We ran r²SCAN+rVV10 on one Ar atom in amorphous SiO2 (at one cell's lowest site, centred 3.12 Å from the nearest atom of the undisturbed glass, closest contact Ar to O 3.15 Å) (remark: not checked against measurements; a learned potential made the glass) and found that its solution energy (relative to the free gas, negative if bound) is -0.25 eV and its zero-point energy (ZPE) contribution to the energy of solution is 0.01 eV.
When Co-site Na in cobalt disilicide (CoSi2) (No. 225) (chemical potentials bounded by the elemental phases or spontaneous vacancy formation, competing compounds not considered) is calculated with RPBE on r²SCAN geometries (remark: not checked against measurements), the solution energy of Na under Co-rich conditions, relative to bulk Na is 4.84 eV and the solution energy of Na under Si-rich conditions, relative to bulk Na is 3.60 eV.
When one Kr atom in Si4O5N2 glass (most stable location in one simulation box, center-to-nearest-atom distance in undisturbed glass: 3.17 Å, shortest contact: Kr···O 3.21 Å) is calculated with rev-vdW-DF2 on r²SCAN+rVV10 geometries (remark: not checked against measurements; a learned potential made the glass), the solution energy (relative to the free gas, negative if bound) is -0.24 eV.
We ran r²SCAN+rVV10 on rescaled r²SCAN geometries on F at a vacancy trap on the N sublattice of titanium aluminum nitride TiAlN2 (No. 141) (F next to 3 Al and 3 Ti, including the vacancy's formation, F taken from F2 gas, removed N referred to the pure element) (remark: not checked against measurements) and found that its E_sol (no ZPE) is 0.27 eV and its solution energy including r2SCAN zero-point energy is 0.29 eV.
We ran optB86b-vdW on r²SCAN geometries on Co on N's site in VN (P-6m2) (remark: not checked against measurements) and found that its solution energy of Co relative to bulk Co and N2 is 7.45 eV.
We ran rev-vdW-DF2 on r²SCAN+rVV10 geometries on one Ne atom in amorphous HfSiO4 (at one cell's lowest site, centred 3.21 Å from the nearest atom of the undisturbed glass, closest contact Ne to O 3.21 Å) (remark: not checked against measurements; a learned potential made the glass) and found that its solution energy (relative to the free gas, negative if bound) is -0.12 eV.
When a substitutional Al atom in molybdenum (Mo) (No. 229) is calculated with RPBE on r²SCAN geometries (remark: not checked against measurements), the E_sol(Al) vs. bulk Al is -0.56 eV.
When W at an interstitial site in titanium carbide (TiC) (No. 225) is calculated with r2SCAN (remark: not checked against measurements; a lower, disordered structure isn't counted; it pushes an atom of Ti off its site), the E_sol(W) vs. bulk W is 8.89 eV.
We ran r²SCAN on r²SCAN+rVV10 geometries on one N2 molecule in AlN glass (most stable location in one simulation box, center-to-nearest-atom distance in undisturbed glass: 2.11 Å, shortest contact: N···Al 1.90 Å) (remark: not checked against measurements; a learned potential made the glass; for the intact gas, which may also react with the glass; the gas is partly an ion, which semilocal DFT favours) and found that its solution energy (relative to the free gas, negative if bound) is 2.86 eV.
We ran optB86b-vdW on r²SCAN geometries on Ge on Ti's site in TiSi2 (Fddd) (remark: not checked against measurements) and found that its solution energy of Ge relative to bulk Ge and bulk Ti is 4.54 eV.
When one H2 molecule in hydrogen-free silicon oxycarbide glass with 9 atomic percent carbon (simulated as Si42C10O64) (at one cell's lowest site, centred 3 Å from the nearest atom of the undisturbed glass, closest contacts H to O 2.71 Å and H to O 2.80 Å) is calculated with PBE0-D3(BJ) on r²SCAN+rVV10 geometries (remark: not checked against measurements; the glass is a bond-switching model), the solution energy (relative to the free gas, negative if bound) is -0.16 eV.
We ran PBEsol on r²SCAN geometries on C-site Co in molybdenum monocarbide (MoC) (No. 187) (remark: not checked against measurements) and found that its heat of solution of cobalt (references: bulk Co, diamond-phase carbon) is 4.92 eV.
When an extra Cu atom in amorphous Ta2N (relaxed from the largest voids, mean over sites) is calculated with RPBE on r²SCAN geometries (remark: not checked against measurements; a learned potential made the glass; the glass settled further at some sites), the insertion energy relative to bulk Cu is 0.06 eV.
When an extra Ir atom in amorphous Ru72B28 (relaxed from the largest voids, mean over sites) is calculated with r2SCAN (remark: not checked against measurements; a learned potential made the glass), the insertion energy relative to bulk Ir is 0.88 eV and the solution energy at the transition state of the lowest-barrier hop (bulk Ir reference) is 2.79 eV.
We ran rev-vdW-DF2 on r²SCAN+rVV10 geometries on one Cl2 molecule in borophosphosilicate glass with three B and two P to 14 Si (modelled as Si28B6P4O75) (at one cell's lowest site, centred 2.87 Å from the nearest atom of the undisturbed glass, closest contact Cl to O 2.40 Å) (remark: not checked against measurements; the glass is a bond-switching model) and found that its solution energy (relative to the free gas, negative if bound) is -0.25 eV.
When interstitial F in NiSi (Pnma) (most stable site, F taken from F2 gas) is calculated with PBEsol on rescaled r²SCAN geometries (remark: not checked against measurements), the E_sol (no ZPE) is 0.85 eV and the solution energy including r2SCAN zero-point energy is 0.89 eV.
We ran r2SCAN on Si-site Na in tantalum disilicide (TaSi2) (No. 180) (remark: not checked against measurements) and found that its solution energy of Na relative to bulk Na and bulk Si is 3.08 eV.
When one HF molecule in hydrogenated amorphous silicon carbonitride (SiCN:H) with 39% H (modelled as Si36N22C28H54) (at one cell's lowest site, centred 1.89 Å from the nearest atom of the undisturbed glass, closest contact H to N 1.34 Å) is calculated with r²SCAN+rVV10 (remark: not checked against measurements; the glass is a bond-switching model; for the intact gas, which may also react with the glass), the solution energy (relative to the free gas, negative if bound) is -0.74 eV and the zero-point energy (ZPE) contribution to the energy of solution is 0.02 eV.
When N at an interstitial site in titanium (Ti) (No. 194) (N absorbed from N2 gas into its preferred site, coordinated to 6 Ti) is calculated with RPBE on rescaled r²SCAN geometries (remark: the same calculation in r2SCAN missed its lab check on heats of solution), the E_sol (no ZPE) is -3.39 eV and the solution energy including r2SCAN zero-point energy is -3.36 eV.
We ran r²SCAN+rVV10 on r²SCAN geometries on interstitial Cu in amorphous SiO2 (q = +1 e, Fermi level in mid-gap, arithmetic mean over the global-minimum sites of the cells) (remark: not checked against measurements; a learned potential made the glass) and found that its insertion energy relative to bulk Cu is 1.97 eV and its solution energy relative to a free copper atom is -2.16 eV.
When an extra Pt atom in amorphous Pd78Cu6Si16 (relaxed from the largest voids, mean over sites) is calculated with RPBE on r²SCAN geometries (remark: not checked against measurements; a learned potential made the glass), the insertion energy relative to bulk Pt is 0.35 eV.
We ran DD-PBE0 on r²SCAN geometries on an additional Ca atom in carbon-doped oxide (SiCOH) with one methyl per Si atom (q = +1 e, Fermi level in mid-gap, arithmetic mean over the global-minimum sites of the cells) (remark: not checked against measurements; the glass is a bond-switching model) and found that its solution energy relative to a free calcium atom is -1.92 eV.
When an extra Sn atom in amorphous Ru37Ta37N26 (relaxed from the largest voids, mean over sites) is calculated with r2SCAN (remark: not checked against measurements; a learned potential made the glass), the insertion energy relative to bulk Sn is 1.89 eV.
We ran PBEsol on r²SCAN geometries on interstitial Ru in amorphous TaC (geometry-optimized from the largest cavities, site average) (remark: not checked against measurements; a learned potential made the glass; the glass settled further at some sites) and found that its insertion energy relative to bulk Ru is -0.52 eV.